Formula & Case & Method & Remark & Result \\
\hline
InGaZnO$_4$ (amorphous, low density, 5.24 g/cm³) & O atom (bonded to 2 In, 1 Ga and 1 Zn; 3.81 Å from the defect) at an O vacancy (charge +2; the missing O was bonded to 2 In and 2 Zn; nearest metals In at 2.4 Å, Zn at 2.4 Å, Zn at 2.5 Å, In at 2.7 Å and Ga at 3.4 Å) & r2SCAN & such values missed their lab check; a learned potential made the glass & C_Q (e²qQ/h) of ¹⁷O -2.39 MHz; EFG asymmetry parameter η 0.67 \\
non-crystalline In-Zn oxide of metal composition In:Zn = 1:5 & O atom (bonded to 4 Zn at 1.95 to 2.04 Å) (the lower in coupling of 2 such), sample 1, generated by quenching, no defect introduced & LAK on r²SCAN geometries & such values missed their lab check; a learned potential made the glass & C_Q (e²qQ/h) of ¹⁷O -2.04 MHz \\
amorphous In-Ga-Zn oxide (In:Ga:Zn = 1:1:2) & O atom (bonded to 1 In and 3 Zn; 2.85 Å from the defect) at an O vacancy holding one H (charge -1; as H on metal; the missing O was bonded to 2 Ga and 1 Zn; nearest metals Ga at 1.6 Å, Zn at 2.0 Å, In at 3.0 Å, Zn at 3.2 Å and Zn at 3.4 Å) & LAK on r²SCAN geometries & such values missed their lab check; a learned potential made the glass; it may ionize in a larger cell; metals trap two of the electrons, and in HSE06 such forms are almost never as stable as charge +1; includes a lasting rearrangement of the glass & C_Q (e²qQ/h) of ¹⁷O -2.29 MHz \\
non-crystalline In-Zn oxide of metal composition In:Zn = 1:1 & O atom (of a hydroxyl; neighbours Zn at 2.11 Å (which has 5 O), In at 2.19 Å (6 O), In at 2.40 Å (6 O); H at 0.972 Å; 0.97 Å from the defect) at interstitial H (charge -1; as a hydroxyl; nearest metals Zn at 2.2 Å, Zn at 2.4 Å, In at 2.6 Å, In at 2.6 Å and In at 2.7 Å) & r2SCAN & such values missed their lab check; a learned potential made the glass; metals trap two of the electrons, and in HSE06 such forms are almost never as stable as charge +1; includes a lasting rearrangement of the glass & C_Q (e²qQ/h) of ¹⁷O -5.67 MHz; EFG asymmetry parameter η 0.33 \\
In-Ga-Zn oxide (amorphous, 3:1:1 metal atomic ratio) & O atom (bonded to 4 In; 2.78 Å from the defect) at an O vacancy holding two H (charge 0; as two H on metals; the missing O was bonded to 1 In and 3 Zn; nearest metals Zn at 1.9 Å, Zn at 2.1 Å, In at 2.1 Å, Zn at 2.8 Å and Zn at 3.3 Å) & LAK on r²SCAN geometries & such values missed their lab check; a learned potential made the glass & C_Q (e²qQ/h) of ¹⁷O 1.68 MHz \\
In-Ga-Zn oxide (amorphous, 1:2:1 metal atomic ratio) & O atom (bonded to 1 In, 1 Ga and 2 Zn at 1.96 to 2.17 Å), sample 1, generated by quenching, no defect introduced & HSE06 on r²SCAN geometries & such values missed their lab check; a learned potential made the glass & C_Q (e²qQ/h) of ¹⁷O 3.76 MHz \\
Ga$_2$O$_3$ in the amorphous state & O atom (bonded to 3 Ga; 2.53 Å from the defect) at an O vacancy holding one H (charge -1; as H on metal; the missing O was bonded to 3 Ga; nearest metals Ga at 1.8 Å, Ga at 1.9 Å, Ga at 2.4 Å, Ga at 3.3 Å and Ga at 3.6 Å) & r2SCAN & such values missed their lab check; a learned potential made the glass; metals trap two of the electrons, and in HSE06 such forms are almost never as stable as charge +1 & C_Q (e²qQ/h) of ¹⁷O 6.58 MHz; EFG asymmetry parameter η 0.25 \\
amorphous Ga-Zn oxide (Ga:Zn = 5:1) & O atom (bonded to 3 Ga; 2.83 Å from the defect) at interstitial H (charge -1; as a hydroxyl; nearest metals Zn at 2.4 Å, Ga at 2.4 Å, Ga at 2.9 Å, Ga at 3.1 Å and Ga at 3.6 Å) & LAK on r²SCAN geometries & such values missed their lab check; a learned potential made the glass; metals trap two of the electrons, and in HSE06 such forms are almost never as stable as charge +1; includes a lasting rearrangement of the glass & C_Q (e²qQ/h) of ¹⁷O 5.51 MHz \\
amorphous Ga-Zn oxide (Ga:Zn = 1:5) & O atom (bonded to 3 Zn; 3.26 Å from the defect) at an O vacancy holding one H (charge +1; as H on metal; the missing O was bonded to 4 Zn; nearest metals Zn at 1.7 Å, Zn at 2.1 Å, Zn at 2.7 Å, Zn at 2.7 Å and Ga at 3.2 Å) & r2SCAN & such values missed their lab check; a learned potential made the glass & C_Q (e²qQ/h) of ¹⁷O 4.50 MHz; EFG asymmetry parameter η 0.18 \\
In$_2$O$_3$ in the amorphous state & O atom (bonded to 4 In at 2.13 to 2.37 Å), sample 2, generated by quenching, no defect introduced & LAK on r²SCAN geometries & such values missed their lab check; a learned potential made the glass & C_Q (e²qQ/h) of ¹⁷O 1.03 MHz \\
In-Ga-Zn oxide (amorphous, 2:1:1 metal atomic ratio) & O atom (neighbours Zn at 1.92 Å (which has 4 O), In at 2.03 Å (6 O), In at 2.13 Å (6 O); 3.4 Å from the defect) at an O vacancy (charge 0; the missing O was bonded to 2 In and 2 Zn; nearest metals In at 1.3 Å, In at 1.8 Å, Zn at 2.3 Å, Zn at 2.7 Å and Ga at 3.5 Å) & r2SCAN & such values missed their lab check; a learned potential made the glass; includes a lasting rearrangement of the glass & C_Q (e²qQ/h) of ¹⁷O 5.10 MHz; EFG asymmetry parameter η 0.54 \\
amorphous In-Ga oxide (In:Ga = 1:1) & O atom (bonded to 1 In and 2 Ga; 3.11 Å from the defect) at interstitial H (charge -1; as a hydroxyl; nearest metals Ga at 2.5 Å, In at 2.6 Å, Ga at 2.8 Å, In at 3.2 Å and In at 3.3 Å) & HSE06 on r²SCAN geometries & such values missed their lab check; a learned potential made the glass; metals trap two of the electrons, and in HSE06 such forms are almost never as stable as charge +1 & C_Q (e²qQ/h) of ¹⁷O -4.43 MHz \\
amorphous In-Ga-Zn oxide (In:Ga:Zn = 5:1:3) & O atom (bonded to 4 In at 2.08 to 2.53 Å), defect-free, quenched sample 2 & HSE06 on r²SCAN geometries & such values missed their lab check; a learned potential made the glass; the sign means little, as η is near 1 & C_Q (e²qQ/h) of ¹⁷O 3.01 MHz \\
non-crystalline In-Zn oxide of metal composition In:Zn = 1:2 & O atom (bonded to 1 In and 3 Zn at 1.90 to 2.15 Å), sample 1, generated by quenching, no defect introduced & r²SCAN with semicore states & such values missed their lab check; a learned potential made the glass & C_Q (e²qQ/h) of ¹⁷O -2.67 MHz \\
In-Ga-Zn oxide (amorphous, 4:2:3 metal atomic ratio) & O atom (bonded to 1 In, 2 Ga and 1 Zn; 2.51 Å from the defect) at an O vacancy holding two H (charge 0; as two H on metals; the missing O was bonded to 2 In and 2 Ga; nearest metals Ga at 1.7 Å, Ga at 2.2 Å, In at 2.4 Å, In at 2.4 Å and Zn at 3.6 Å) & r2SCAN & such values missed their lab check; a learned potential made the glass; the sign means little, as η is near 1 & C_Q (e²qQ/h) of ¹⁷O 2.62 MHz; EFG asymmetry parameter η 0.95 \\
In-Ga-Zn oxide (amorphous, 10:1:1 metal atomic ratio) & O atom (bonded to 3 In; 2.47 Å from the defect) at interstitial H (charge +1; as a hydroxyl; nearest metals In at 2.5 Å, In at 2.6 Å, In at 2.6 Å, In at 2.9 Å and In at 3.1 Å) & HSE06 on r²SCAN geometries & such values missed their lab check; a learned potential made the glass & C_Q (e²qQ/h) of ¹⁷O 5.42 MHz \\
non-crystalline In-Zn oxide of metal composition In:Zn = 5:1 & O atom (bonded to 4 In at 2.07 to 2.20 Å), sample 1, generated by quenching, no defect introduced & HSE06 on r²SCAN geometries & such values missed their lab check; a learned potential made the glass & C_Q (e²qQ/h) of ¹⁷O -3.06 MHz \\
In-Ga-Zn oxide (amorphous, 5:1:6 metal atomic ratio) & O atom (bonded to 2 In and 2 Zn; 3.16 Å from the defect) at an O vacancy (charge +2; the missing O was bonded to 3 In and 1 Zn; nearest metals In at 2.4 Å, In at 2.5 Å, Zn at 2.7 Å, In at 2.9 Å and Zn at 3.1 Å) & r2SCAN & such values missed their lab check; a learned potential made the glass & C_Q (e²qQ/h) of ¹⁷O -3.17 MHz; EFG asymmetry parameter η 0.46 \\
amorphous Ga-Zn oxide (Ga:Zn = 1:1) & O atom (bonded to 2 Ga and 1 Zn; 2.65 Å from the defect) at an O vacancy (charge +2; the missing O was bonded to 1 Ga and 2 Zn; nearest metals Ga at 1.8 Å, Zn at 2.1 Å, Zn at 2.2 Å, Ga at 3.2 Å and Zn at 3.5 Å) & LAK on r²SCAN geometries & such values missed their lab check; a learned potential made the glass & C_Q (e²qQ/h) of ¹⁷O 4.80 MHz \\
non-crystalline Ga-Zn oxide of metal composition Ga:Zn = 2:1 & O atom (neighbours Ga at 1.85 Å (which has 4 O), Ga at 1.87 Å (3 O), Zn at 2.17 Å (6 O); 2.92 Å from the defect) at an O vacancy (charge 0; the missing O was bonded to 2 Ga and 1 Zn; nearest metals Ga at 1.5 Å, Ga at 1.7 Å, Zn at 2.2 Å, Ga at 3.2 Å and Ga at 3.3 Å) & HSE06 on r²SCAN geometries & such values missed their lab check; a learned potential made the glass & C_Q (e²qQ/h) of ¹⁷O -3.83 MHz; EFG asymmetry parameter η 0.60 \\
In-Ga-Zn oxide (amorphous, 1:3:2 metal atomic ratio) & O atom (bonded to 1 In, 1 Ga and 1 Zn; 2.21 Å from the defect) at interstitial H (charge -1; as a hydroxyl; nearest metals Zn at 2.4 Å, Zn at 2.5 Å, Ga at 2.5 Å, Zn at 2.8 Å and In at 3.1 Å) & LAK on r²SCAN geometries & such values missed their lab check; a learned potential made the glass; metals trap two of the electrons, and in HSE06 such forms are almost never as stable as charge +1; includes a lasting rearrangement of the glass & C_Q (e²qQ/h) of ¹⁷O 3.92 MHz \\
In-Ga-Zn oxide (amorphous, 3:1:2 metal atomic ratio) & O atom (bonded to 3 In and 1 Zn; 2.55 Å from the defect) at interstitial H (charge -1; as a hydroxyl; nearest metals Zn at 2.4 Å, Zn at 2.4 Å, Zn at 2.5 Å, In at 2.8 Å and In at 2.9 Å) & HSE06 on r²SCAN geometries & such values missed their lab check; a learned potential made the glass; metals trap two of the electrons, and in HSE06 such forms are almost never as stable as charge +1; the sign means little, as η is near 1 & C_Q (e²qQ/h) of ¹⁷O 1.37 MHz \\
In-Ga-Zn oxide (amorphous, 1:1:4 metal atomic ratio) & O atom (bonded to 2 Ga and 1 Zn at 1.85 to 1.92 Å), sample 1, generated by quenching, no defect introduced & LAK on r²SCAN geometries & such values missed their lab check; a learned potential made the glass & C_Q (e²qQ/h) of ¹⁷O 5.21 MHz \\
In-Ga-Zn oxide (amorphous, 2:2:1 metal atomic ratio) & O atom (bonded to 1 Ga and 3 Zn; 3.99 Å from the defect) at interstitial H (charge +1; as a hydroxyl; nearest metals Ga at 2.5 Å, Zn at 2.6 Å, In at 2.8 Å, In at 2.8 Å and In at 3.0 Å) & HSE06 on r²SCAN geometries & such values missed their lab check; a learned potential made the glass & C_Q (e²qQ/h) of ¹⁷O -2.02 MHz \\
In-Ga-Zn oxide (amorphous, 2:3:1 metal atomic ratio) & O atom (bonded to 2 Ga at 1.77 to 1.78 Å), sample 1, generated by quenching, no defect introduced & HSE06 on r²SCAN geometries & such values missed their lab check; a learned potential made the glass & C_Q (e²qQ/h) of ¹⁷O -5.32 MHz \\
amorphous In-Ga-Zn oxide (In:Ga:Zn = 1:4:1) & O atom (bonded to 1 In and 2 Ga; 3.87 Å from the defect) at interstitial H (charge +1; as a hydroxyl; nearest metals Ga at 2.5 Å, Ga at 2.5 Å, Ga at 2.7 Å, Ga at 2.7 Å and Ga at 2.8 Å) & r2SCAN & such values missed their lab check; a learned potential made the glass & C_Q (e²qQ/h) of ¹⁷O 5.22 MHz; EFG asymmetry parameter η 0.26 \\